Relaxed structures from a DFT study of these cases:
- a Ga dangling bond (backed by three N) with added NH2 near the interface of Al2SiO5 on GaN(0001)
- a Ga dangling bond (backed by three N) near the interface of Al2SiO5 on GaN(0001)

They can include metastable forms and reference structures, such as a clean host or a free molecule. Learned potentials proposed many of the starting structures, and made any amorphous part.

A periodic cell (Al30Ga75H5N76O76Si15, charge +1, net moment 1 μB), relaxed in r2SCAN:
277
Lattice="11.4785 0 0 -0.4415 11.47 0 0.5053 -0.5656 23.5528" pbc="T T T"
N 3.611 0.928 0.04
N 10.317 7.845 0.048
N 7.271 8.595 0.006
N 1.032 10.139 0.04
N 0.486 1.673 0.057
N 2.712 3.962 0.089
N 8.089 5.548 0.058
N 9.414 10.875 0.067
N 4.971 6.281 0.346
Ga 8.496 0.734 0.493
Ga 5.413 1.476 0.498
Ga 10.71 3.015 0.647
Ga 7.58 3.728 0.554
Ga 1.439 5.301 0.634
Ga 9.902 6.002 0.606
Ga 3.6 7.595 0.569
Ga 5.907 9.845 0.566
Ga 2.839 10.581 0.618
Ga 2.257 2.189 0.699
Ga 4.49 4.445 0.668
Ga 6.782 6.848 0.651
Ga 0.608 8.339 0.664
Ga 8.969 9.087 0.707
Ga -0.303 11.387 0.714
N 8.496 0.691 2.474
N 5.422 1.439 2.481
N 7.614 3.743 2.518
N 5.879 9.879 2.525
N 2.311 2.192 2.62
N 10.711 2.985 2.591
N 4.52 4.484 2.612
N 1.448 5.298 2.583
N 9.845 6.04 2.56
N 6.756 6.814 2.598
N 3.633 7.576 2.553
N 0.582 8.335 2.591
N 8.969 9.101 2.623
N 2.783 10.62 2.566
N -0.322 11.379 2.63
Ga 6.744 0.187 3.175
Ga 3.668 0.93 3.208
Ga 8.932 2.469 3.175
Ga 5.86 3.215 3.186
Ga 2.752 3.992 3.227
Ga 11.162 4.77 3.218
Ga 8.072 5.519 3.195
Ga 4.968 6.291 3.188
Ga 1.897 7.063 3.247
Ga 10.292 7.817 3.231
Ga 7.186 8.6 3.219
Ga 4.111 9.353 3.195
Ga 1.024 10.118 3.243
Ga 9.374 10.899 3.221
Ga 0.545 1.701 3.254
N 6.741 0.18 5.135
N 8.942 2.462 5.13
N 5.853 3.224 5.137
N 8.063 5.522 5.145
N 4.965 6.292 5.141
N 3.65 0.932 5.161
N 0.555 1.695 5.196
N 2.754 3.988 5.174
N 11.161 4.761 5.16
N 1.888 7.063 5.185
N 10.283 7.829 5.176
N 7.177 8.594 5.162
N 4.096 9.352 5.15
N 1.008 10.123 5.185
N 9.382 10.89 5.165
Ga 11.589 -0.089 5.829
Ga 8.503 0.69 5.798
Ga 5.411 1.448 5.79
Ga 2.326 2.205 5.823
Ga 10.704 2.977 5.79
Ga 7.617 3.733 5.773
Ga 4.528 4.508 5.778
Ga 1.446 5.274 5.807
Ga 9.833 6.034 5.778
Ga 6.727 6.802 5.777
Ga 3.661 7.569 5.807
Ga 0.572 8.343 5.827
Ga 8.942 9.103 5.799
Ga 5.852 9.866 5.801
Ga 2.775 10.619 5.824
N 8.512 0.687 7.75
N 5.396 1.452 7.735
N 10.71 2.975 7.738
N 7.613 3.728 7.722
N 4.516 4.509 7.729
N 9.838 6.03 7.716
N 6.716 6.8 7.727
N 11.578 -0.095 7.791
N 2.319 2.2 7.789
N 1.449 5.279 7.75
N 3.657 7.563 7.752
N 0.578 8.359 7.776
N 8.938 9.098 7.75
N 5.844 9.864 7.753
N 2.764 10.611 7.783
Ga 8.057 5.529 8.309
Ga 10.28 7.818 8.342
Ga 6.733 0.189 8.355
Ga 3.652 0.914 8.415
Ga 0.534 1.694 8.397
Ga 8.95 2.475 8.379
Ga 5.834 3.242 8.361
Ga 2.764 4.004 8.396
Ga 11.166 4.756 8.356
Ga 4.956 6.277 8.405
Ga 1.898 7.064 8.396
Ga 7.168 8.578 8.381
Ga 4.088 9.328 8.434
Ga 9.366 10.87 8.425
Ga 1.003 10.142 8.463
N 8.064 5.536 10.235
N 6.727 0.213 10.28
N 8.959 2.493 10.342
N 5.819 3.252 10.306
N 11.181 4.751 10.304
N 1.893 7.072 10.335
N 10.294 7.802 10.266
N 7.163 8.564 10.334
N 3.644 0.902 10.387
N 0.511 1.688 10.36
N 2.745 4.006 10.365
N 4.94 6.252 10.366
N 4.09 9.3 10.386
N 9.327 10.863 10.419
N 0.989 10.178 10.466
Ga 9.827 6.016 10.828
Ga 5.411 1.454 10.922
Ga 2.295 2.202 10.881
Ga 7.598 3.784 10.858
Ga 6.712 6.762 10.902
Ga 0.562 8.341 10.909
Ga 5.858 9.878 10.931
Ga 8.45 0.718 10.968
Ga 10.714 3.004 10.982
Ga 4.507 4.493 11.042
Ga 1.44 5.311 10.96
Ga 8.942 9.039 10.972
Ga 11.507 -0.064 11.066
Ga 3.644 7.528 11.104
Ga 2.817 10.576 11.119
O 6.063 10.308 12.646
O 2.244 2.056 12.74
O 7.503 3.819 12.71
O 9.766 5.593 12.673
O 6.879 6.433 12.705
H 8.349 7.698 12.706
H 9.949 7.774 12.703
O 0.515 8.292 12.729
O 8.351 1.111 12.826
O 5.45 1.754 12.788
N 9.125 8.36 12.754
O 11.082 0.37 12.92
O 11.138 3.148 12.879
O 4.189 4.117 12.904
O 1.193 5.477 12.857
O 3.551 7.093 12.873
O 3.228 10.308 12.898
Al 7.085 2.237 13.406
Al 0.631 1.763 13.52
Al 11.146 4.825 13.477
Al 8.181 5.348 13.549
Al 3.865 2.135 13.59
Al 9.495 0.26 13.915
Al 2.284 6.5 13.852
Si 6.495 10.074 14.149
O 8.173 10.191 14.136
Si 0.573 8.709 14.258
Si 4.342 4.638 14.45
Al 6.382 6.991 14.363
Si 2.804 10.707 14.389
O 1.236 10.165 14.48
O 3.441 0.802 14.624
O 8.119 6.885 14.732
O 6.023 8.621 14.656
O 5.587 5.519 14.847
Al 8.888 8.546 14.768
O 8.825 4.357 14.856
O 1.441 7.535 15.028
O 10.671 8.324 15.043
O 7.104 2.329 15.08
O 4.129 3.134 15.114
O 2.994 5.366 15.08
O 6.417 -0.3 15.182
O 0.828 1.696 15.187
O 11.199 5.3 15.222
O 9.761 0.841 15.486
O 3.491 10.213 15.857
Si 9.802 4.768 16.005
Al 11.456 6.94 16.326
O 8.558 9.137 16.388
Al 1.006 0.801 16.591
Si 6.666 2.405 16.571
Al 5.55 -0.358 16.654
Al 3.573 2.374 16.735
O 5.287 1.511 16.874
O 10.13 3.415 16.89
O 1.747 3.485 16.946
Al 2.697 5.039 16.908
O 9.681 6.134 16.911
O 0.681 10.553 16.936
Al 9.488 1.406 17.043
O 6.575 3.885 17.153
O 2.653 0.948 17.292
O 1.382 6.199 17.314
Al 2.6 10.613 17.393
O 3.822 6.614 17.505
O 6.703 6.813 17.515
O 7.774 1.656 17.578
Al 11.714 3.268 17.733
O 3.954 3.884 17.696
O 11.168 8.095 17.657
Si 8.139 9.694 17.793
O 6.533 10.194 17.811
O 11.293 1.419 17.913
Al 8.42 6.77 18.113
Si 0.359 9.437 18.096
O 9.396 -0.303 18.171
Si 5.281 6.916 18.229
O 4.168 10.789 18.209
O 2.008 9.076 18.251
Al 2.334 7.312 18.355
Al 5.506 4.047 18.486
O 8.378 8.438 18.817
O 4.938 8.223 19.112
Al 5.358 9.919 19.125
O 11.357 4.176 19.183
O 8.793 5.353 19.24
Al 10.703 0.181 19.274
O 5.374 5.624 19.306
O 11.239 10.256 19.317
Al 7.563 1.904 19.446
O 9.219 2.614 19.429
Si 9.784 4.17 19.647
O 6.164 2.945 19.666
O 2.223 6.92 19.991
O 7.375 0.302 20.163
O 10.674 0.955 20.921
O 5.467 10.011 20.946
Al 5.616 6.015 21.006
O 1.784 -0.346 21.323
O 1.43 2.577 21.299
O 10.152 3.908 21.285
O 2.414 4.711 21.302
O 9.466 7.252 21.279
O 6.393 7.532 21.274
O 2.987 9.087 21.348
O 4.594 2.437 21.44
O 7.703 2.389 21.37
O 0.306 8.647 21.435
O 8.13 9.816 21.35
Si 6.866 10.792 21.45
Al 0.51 4.238 21.536
O 0.439 6.065 21.469
Si 2.429 6.344 21.477
Al 9.457 2.234 21.55
Si 6.151 2.994 21.581
O 4.104 6.703 21.574
Al 8.002 8.107 21.647
Al 4.639 8.499 21.608
O 6.234 4.611 21.697
Al 0.834 1.002 21.752
Al 3.08 3.168 21.795
Si 10.947 7.322 21.849
Si 1.569 9.618 21.818
H 4.065 0.383 22.572
H 8.59 5.012 22.591
H 9.914 10.237 22.6
N 7.219 -0.348 23.229
N 9.484 1.949 23.434
N 2.345 6.533 23.374
N 6.304 2.694 23.458
N 11.721 4.18 23.493
N 4.672 8.77 23.509

A periodic cell (Al30Ga75H5N76O76Si15, charge +1, net moment 1 μB), relaxed in r2SCAN:
277
Lattice="11.4785 0 0 -0.4415 11.47 0 0.5053 -0.5656 23.5528" pbc="T T T"
N 3.601 0.925 0.04
N 10.309 7.842 0.047
N 7.263 8.593 0.008
N 1.022 10.136 0.042
N 0.477 1.67 0.058
N 2.703 3.958 0.088
N 8.08 5.545 0.057
N 9.405 10.872 0.067
N 4.962 6.278 0.346
Ga 8.487 0.731 0.492
Ga 5.404 1.473 0.496
Ga 10.701 3.012 0.647
Ga 7.571 3.725 0.552
Ga 1.431 5.298 0.633
Ga 9.894 6 0.605
Ga 3.592 7.592 0.569
Ga 5.898 9.843 0.566
Ga 2.83 10.577 0.618
Ga 2.248 2.185 0.698
Ga 4.481 4.441 0.666
Ga 6.773 6.844 0.65
Ga 0.599 8.336 0.664
Ga 8.961 9.084 0.707
Ga -0.312 11.384 0.715
N 8.486 0.686 2.473
N 5.412 1.434 2.479
N 7.604 3.738 2.517
N 5.869 9.875 2.526
N 2.301 2.187 2.62
N 10.701 2.98 2.591
N 4.51 4.479 2.61
N 1.439 5.293 2.583
N 9.835 6.035 2.56
N 6.746 6.81 2.598
N 3.623 7.572 2.554
N 0.572 8.331 2.592
N 8.96 9.096 2.623
N 2.772 10.615 2.567
N -0.332 11.374 2.631
Ga 6.733 0.183 3.175
Ga 3.657 0.925 3.207
Ga 8.922 2.464 3.173
Ga 5.85 3.21 3.184
Ga 2.742 3.987 3.226
Ga 11.152 4.765 3.217
Ga 8.062 5.515 3.194
Ga 4.958 6.287 3.186
Ga 1.887 7.058 3.247
Ga 10.282 7.813 3.232
Ga 7.176 8.596 3.219
Ga 4.1 9.348 3.196
Ga 1.014 10.113 3.245
Ga 9.364 10.894 3.222
Ga 0.535 1.695 3.254
N 6.729 0.173 5.135
N 8.931 2.455 5.128
N 5.841 3.218 5.134
N 8.053 5.516 5.145
N 4.953 6.286 5.139
N 3.638 0.925 5.162
N 0.544 1.687 5.197
N 2.743 3.981 5.172
N 11.15 4.754 5.16
N 1.876 7.057 5.186
N 10.272 7.823 5.177
N 7.165 8.589 5.163
N 4.083 9.347 5.152
N 0.995 10.115 5.188
N 9.371 10.883 5.167
Ga 11.577 -0.097 5.833
Ga 8.49 0.683 5.797
Ga 5.399 1.442 5.788
Ga 2.315 2.198 5.823
Ga 10.693 2.97 5.787
Ga 7.605 3.726 5.77
Ga 4.516 4.501 5.776
Ga 1.435 5.267 5.806
Ga 9.823 6.028 5.778
Ga 6.715 6.795 5.774
Ga 3.65 7.563 5.807
Ga 0.561 8.337 5.83
Ga 8.931 9.095 5.801
Ga 5.84 9.86 5.802
Ga 2.762 10.613 5.827
N 8.497 0.678 7.748
N 5.381 1.445 7.733
N 10.697 2.966 7.735
N 7.6 3.72 7.718
N 4.504 4.5 7.725
N 1.439 5.27 7.749
N 9.829 6.023 7.717
N 6.704 6.793 7.723
N 11.564 -0.105 7.797
N 2.305 2.192 7.789
N 3.644 7.557 7.751
N 0.565 8.35 7.781
N 8.926 9.087 7.754
N 5.83 9.855 7.754
N 2.748 10.603 7.789
Ga 8.045 5.521 8.301
Ga 6.718 0.183 8.354
Ga 3.639 0.908 8.418
Ga 0.521 1.687 8.396
Ga 8.937 2.466 8.375
Ga 5.821 3.234 8.359
Ga 2.753 3.996 8.395
Ga 11.156 4.746 8.352
Ga 4.943 6.269 8.4
Ga 1.886 7.054 8.397
Ga 10.27 7.811 8.351
Ga 7.154 8.57 8.377
Ga 4.071 9.32 8.437
Ga 9.348 10.86 8.43
Ga 0.988 10.13 8.474
N 8.055 5.529 10.224
N 6.707 0.207 10.277
N 8.946 2.483 10.335
N 5.808 3.246 10.303
N 11.173 4.737 10.301
N 1.883 7.058 10.335
N 10.283 7.791 10.282
N 7.138 8.553 10.335
N 3.629 0.895 10.389
N 0.496 1.68 10.361
N 2.736 3.996 10.363
N 4.931 6.244 10.355
N 4.07 9.293 10.39
N 9.299 10.842 10.421
N 0.967 10.163 10.485
Ga 7.587 3.779 10.849
Ga 9.819 6 10.809
Ga 5.397 1.45 10.926
Ga 2.282 2.195 10.884
Ga 6.703 6.753 10.901
Ga 0.561 8.32 10.941
Ga 5.835 9.876 10.932
Ga 8.43 0.71 10.965
Ga 10.697 2.995 10.98
Ga 4.499 4.489 11.04
Ga 1.432 5.297 10.963
Ga 8.893 9.001 10.972
Ga 11.48 -0.068 11.055
Ga 3.636 7.515 11.104
Ga 2.8 10.572 11.128
O 6.048 10.32 12.64
O 2.226 2.061 12.744
O 7.519 3.842 12.698
O 9.783 5.668 12.667
O 6.856 6.429 12.685
H 9.996 7.786 12.692
O 8.327 1.129 12.817
O 5.441 1.772 12.789
O 0.721 8.232 12.773
N 9.416 8.613 12.793
O 11.053 0.364 12.92
O 11.11 3.154 12.88
O 4.183 4.121 12.902
O 1.193 5.46 12.86
O 3.575 7.07 12.871
H 10.106 9.359 12.88
O 3.232 10.352 12.907
Al 7.076 2.271 13.401
Al 0.608 1.765 13.519
Al 11.133 4.838 13.478
Al 8.187 5.41 13.515
Al 3.856 2.166 13.589
Al 2.272 6.523 13.838
Al 9.455 0.289 13.92
Si 6.478 10.083 14.144
O 8.155 10.202 14.121
Al 6.373 7.023 14.315
Si 0.639 8.696 14.301
Si 4.342 4.666 14.444
Si 2.808 10.743 14.399
O 1.244 10.181 14.493
O 3.433 0.839 14.641
O 8.122 6.938 14.67
O 5.991 8.639 14.657
Al 8.901 8.554 14.749
O 8.833 4.406 14.82
O 5.585 5.553 14.837
O 10.711 8.308 15.047
O 7.108 2.358 15.076
O 4.139 3.16 15.114
O 2.987 5.378 15.07
O 1.494 7.539 15.091
O 6.413 -0.281 15.175
O 0.804 1.676 15.184
O 11.206 5.311 15.224
O 9.728 0.862 15.487
O 3.495 10.239 15.861
Si 9.797 4.785 15.992
Al 11.465 6.939 16.342
O 8.584 9.161 16.368
Al 1.007 0.803 16.597
Si 6.659 2.418 16.565
Al 5.554 -0.349 16.653
Al 3.569 2.377 16.719
O 5.282 1.519 16.865
O 10.118 3.428 16.874
O 1.74 3.482 16.918
Al 2.693 5.039 16.895
O 9.67 6.147 16.901
O 0.682 10.555 16.944
Al 9.477 1.418 17.049
O 6.565 3.894 17.155
O 2.651 0.954 17.299
O 1.376 6.183 17.335
Al 2.605 10.621 17.404
O 3.818 6.618 17.503
O 6.704 6.815 17.515
O 7.761 1.662 17.575
Al 11.708 3.278 17.712
O 3.939 3.882 17.696
O 11.176 8.093 17.673
Si 8.146 9.701 17.775
O 6.536 10.193 17.794
O 11.286 1.428 17.906
Al 8.417 6.771 18.114
Si 0.363 9.44 18.106
O 9.393 -0.293 18.167
Si 5.279 6.919 18.222
O 4.177 10.798 18.212
O 2.014 9.08 18.257
Al 2.332 7.309 18.358
Al 5.491 4.048 18.486
O 8.383 8.445 18.797
O 4.941 8.228 19.107
Al 5.369 9.922 19.121
O 11.35 4.173 19.169
O 8.792 5.354 19.236
Al 10.7 0.188 19.269
O 5.368 5.626 19.302
O 11.236 10.264 19.32
Al 7.553 1.902 19.442
O 9.21 2.612 19.419
Si 9.78 4.167 19.638
O 6.154 2.945 19.666
O 2.218 6.924 19.995
O 7.359 0.297 20.155
O 10.667 0.956 20.919
O 5.46 10.008 20.946
Al 5.611 6.014 21.002
O 1.778 -0.347 21.326
O 1.423 2.576 21.301
O 10.148 3.904 21.277
O 2.407 4.71 21.303
O 9.457 7.253 21.279
O 6.388 7.53 21.273
O 8.122 9.815 21.349
O 4.586 2.435 21.439
O 7.696 2.383 21.365
O 0.298 8.645 21.435
O 2.98 9.085 21.352
Si 6.857 10.79 21.448
Al 9.451 2.232 21.548
Al 0.503 4.236 21.539
O 0.429 6.062 21.468
Si 2.425 6.342 21.478
Si 6.144 2.993 21.576
O 4.1 6.7 21.575
Al 4.632 8.498 21.607
O 6.227 4.609 21.694
Al 7.995 8.107 21.651
Al 0.826 1.001 21.752
Al 3.072 3.166 21.794
Si 10.939 7.32 21.848
Si 1.561 9.616 21.82
H 4.054 0.378 22.572
H 8.582 5.011 22.59
H 9.906 10.234 22.6
N 7.211 -0.35 23.228
N 9.476 1.947 23.433
N 2.337 6.53 23.374
N 6.296 2.691 23.455
N 11.712 4.177 23.493
N 4.664 8.767 23.509

A periodic cell (Al30Ga75H5N76O76Si15, charge +2), relaxed in r2SCAN:
277
Lattice="11.4785 0 0 -0.4415 11.47 0 0.5053 -0.5656 23.5528" pbc="T T T"
N 3.57 0.924 0.033
N 0.976 10.137 0.045
N 0.455 1.666 0.08
N 2.683 3.967 0.085
N 8.058 5.553 0.091
N 10.268 7.848 0.068
N 7.223 8.603 0.064
N 9.365 10.869 0.092
Ga 8.442 0.721 0.503
Ga 5.369 1.491 0.488
Ga 3.619 7.532 0.538
Ga 7.557 3.733 0.554
Ga 4.494 4.516 0.574
Ga 1.402 5.301 0.627
Ga 9.862 6.006 0.611
Ga 6.678 6.823 0.635
Ga 5.834 9.834 0.57
Ga 2.795 10.557 0.597
Ga 2.23 2.198 0.69
Ga 10.673 3.012 0.654
Ga 0.571 8.331 0.659
Ga 8.924 9.079 0.736
Ga -0.349 11.378 0.728
N 8.446 0.685 2.491
N 5.371 1.443 2.477
N 7.575 3.742 2.526
N 4.486 4.497 2.55
N 3.587 7.559 2.541
N 5.821 9.879 2.541
N 2.267 2.192 2.618
N 10.666 2.982 2.607
N 1.4 5.296 2.59
N 9.803 6.042 2.58
N 6.699 6.809 2.598
N 0.532 8.332 2.601
N 2.724 10.615 2.566
N 8.923 9.098 2.659
N -0.373 11.375 2.651
Ga 6.687 0.188 3.165
Ga 3.618 0.924 3.188
Ga 0.503 1.699 3.247
Ga 8.884 2.466 3.17
Ga 5.806 3.227 3.152
Ga 2.725 3.997 3.183
Ga 11.115 4.77 3.218
Ga 8.026 5.526 3.183
Ga 4.918 6.285 3.161
Ga 1.853 7.064 3.236
Ga 10.248 7.814 3.242
Ga 7.13 8.594 3.209
Ga 4.05 9.338 3.17
Ga 0.972 10.11 3.246
Ga 9.322 10.897 3.232
N 6.683 0.185 5.137
N 8.889 2.46 5.136
N 5.8 3.23 5.12
N 4.911 6.287 5.128
N 4.03 9.35 5.144
N 3.593 0.928 5.156
N 0.502 1.687 5.204
N 2.709 3.984 5.15
N 11.104 4.764 5.18
N 8.025 5.528 5.159
N 1.823 7.067 5.199
N 10.229 7.832 5.21
N 7.121 8.597 5.178
N 0.94 10.109 5.212
N 9.323 10.889 5.193
Ga 7.563 3.736 5.749
Ga 6.67 6.795 5.749
Ga 11.53 -0.092 5.836
Ga 8.44 0.693 5.791
Ga 5.352 1.457 5.762
Ga 2.275 2.206 5.797
Ga 10.651 2.972 5.773
Ga 4.475 4.507 5.753
Ga 1.403 5.264 5.779
Ga 9.787 6.044 5.798
Ga 3.609 7.563 5.775
Ga 8.886 9.102 5.801
Ga 5.783 9.873 5.772
Ga 2.712 10.619 5.803
Ga 0.508 8.335 5.857
N 5.33 1.466 7.722
N 10.655 2.969 7.733
N 7.561 3.737 7.714
N 4.464 4.508 7.715
N 1.407 5.258 7.732
N 6.662 6.791 7.709
N 3.603 7.552 7.731
N 5.758 9.878 7.742
N 11.502 -0.105 7.826
N 8.439 0.696 7.761
N 2.258 2.195 7.78
N 9.805 6.062 7.792
N 8.87 9.106 7.798
N 2.682 10.613 7.781
N 0.492 8.341 7.872
Ga 6.655 0.205 8.328
Ga 5.781 3.25 8.337
Ga 11.137 4.738 8.332
Ga 8.003 5.531 8.29
Ga 7.077 8.576 8.318
Ga 3.591 0.918 8.39
Ga 0.48 1.692 8.386
Ga 8.894 2.489 8.355
Ga 2.723 3.99 8.376
Ga 4.906 6.27 8.379
Ga 1.86 7.026 8.367
Ga 10.18 7.859 8.418
Ga 3.993 9.319 8.382
Ga 9.28 10.886 8.44
Ga 0.938 10.145 8.481
N 8.044 5.549 10.225
N 6.95 8.564 10.24
N 6.633 0.233 10.278
N 8.912 2.545 10.33
N 5.78 3.268 10.294
N 11.193 4.681 10.289
N 1.917 6.984 10.299
N 3.593 0.903 10.371
N 0.467 1.656 10.361
N 2.724 3.977 10.355
N 4.925 6.233 10.351
N 3.921 9.275 10.358
N 0.923 10.163 10.521
N 9.197 10.94 10.458
N 10.352 7.713 10.617
Ga 7.538 3.809 10.846
Ga 9.825 5.85 10.817
Ga 5.621 9.912 10.805
Ga 5.339 1.496 10.917
Ga 2.251 2.19 10.875
Ga 6.684 6.763 10.876
Ga 0.721 8.291 10.932
Ga 8.354 0.832 10.954
Ga 10.686 2.962 10.99
Ga 4.467 4.493 11.036
Ga 1.432 5.256 10.97
Ga 11.432 -0.073 11.071
Ga 3.635 7.475 11.107
Ga 2.755 10.615 11.137
Ga 8.225 9.499 11.236
N 9.625 8.3 11.789
H 9.302 7.533 12.393
H 10.279 8.767 12.429
O 6.602 10.04 12.375
O 2.254 2.091 12.738
O 7.552 3.819 12.702
O 9.799 5.624 12.695
O 6.97 6.468 12.667
O 1.069 8.161 12.729
O 8.347 1.068 12.848
O 5.473 1.79 12.784
O 3.547 10.471 12.839
O 11.117 0.37 12.926
O 11.107 3.137 12.89
O 4.194 4.149 12.917
O 1.209 5.425 12.872
O 3.62 7.039 12.884
Al 7.109 2.244 13.424
Al 0.657 1.779 13.528
Al 11.165 4.806 13.514
Al 8.204 5.355 13.513
Al 3.888 2.253 13.589
Al 2.238 6.575 13.812
Al 9.565 0.242 13.916
O 8.36 10.026 13.945
Si 6.654 10.026 14.019
Si 0.711 8.791 14.171
Al 6.455 7.056 14.287
Si 3.024 10.795 14.337
O 10.62 8.847 14.356
O 1.499 10.174 14.358
Si 4.37 4.746 14.455
O 5.992 8.669 14.53
O 3.514 0.892 14.613
O 8.235 7.095 14.615
O 5.674 5.585 14.793
O 8.796 4.491 14.911
O 6.585 -0.293 14.988
Al 9.017 8.629 14.955
O 7.199 2.42 15.08
O 4.188 3.232 15.129
O 3.041 5.483 15.111
O 1.265 7.51 15.068
O 0.835 1.741 15.192
O 11.228 5.263 15.269
O 9.745 0.797 15.493
O 3.697 10.281 15.788
Si 9.808 4.772 16.067
Al 0.174 6.75 16.435
O 8.762 9.396 16.414
Al 5.749 -0.395 16.57
Al 1.168 0.912 16.61
Si 6.772 2.453 16.579
Al 3.796 2.373 16.742
O 5.427 1.488 16.777
O 0.868 10.639 16.808
O 10.154 3.398 16.905
O 1.765 3.549 17.015
Al 2.821 5.029 17.005
O 9.747 6.139 16.976
Al 9.571 1.399 17.06
O 6.658 3.903 17.218
O 2.808 1.008 17.289
O 11.219 8.225 17.254
Al 2.761 10.657 17.339
O 1.514 6.198 17.429
O 7.845 1.617 17.534
O 4.071 3.863 17.733
O 3.936 6.587 17.675
O 6.761 6.79 17.687
O 6.612 10.158 17.693
Al 0.267 3.284 17.797
Si 8.227 9.757 17.845
O 11.381 1.419 17.915
Si 0.472 9.466 17.884
O 2.098 9.07 18.115
O 4.308 10.819 18.146
Al 8.462 6.739 18.245
O 9.421 -0.237 18.283
Al 2.481 7.348 18.445
Si 5.372 6.904 18.489
Al 5.616 4.088 18.602
O 8.499 8.462 18.78
O 11.32 10.204 19.138
O 5.017 8.323 19.197
Al 5.499 10.073 19.185
Al 10.825 0.153 19.285
O 11.33 4.129 19.258
O 8.825 5.311 19.276
Al 7.567 1.712 19.399
O 9.185 2.547 19.457
O 5.433 5.603 19.53
O 6.218 2.798 19.626
Si 9.748 4.096 19.707
O 7.119 0.05 19.943
O 2.069 6.983 20.034
O 10.692 0.899 20.925
O 5.349 10.016 21.06
O 1.731 -0.367 21.303
O 7.662 1.953 21.342
O 1.413 2.57 21.311
O 10.085 3.822 21.333
O 2.323 4.733 21.293
O 9.375 7.29 21.301
O 8.041 9.839 21.348
O 4.606 2.621 21.402
O 6.343 7.504 21.35
O 2.916 9.047 21.369
Si 6.237 2.927 21.515
Al 0.453 4.238 21.548
O 6.689 4.473 21.494
Al 5.664 5.878 21.505
O 0.292 6.041 21.472
Si 2.405 6.363 21.482
O 4.045 6.687 21.487
O 0.208 8.662 21.451
Si 6.754 10.787 21.476
Al 9.433 2.133 21.563
Al 4.596 8.449 21.559
Al 7.922 8.127 21.722
Al 0.835 0.999 21.783
Al 3.046 3.213 21.787
Si 1.503 9.595 21.819
Si 10.862 7.322 21.861
H 4.02 0.354 22.565
H 8.525 4.999 22.623
H 9.878 10.223 22.626
N 7.166 -0.349 23.252
N 6.305 2.688 23.417
N 2.305 6.527 23.37
N 9.453 1.929 23.451
N 11.68 4.174 23.511
N 5.461 5.718 23.531
N 4.614 8.742 23.51
